- Sr6ScAlB6O18 [R-3]: GW (G0W0 from r2SCAN) theoretical bandgap 8.18 eV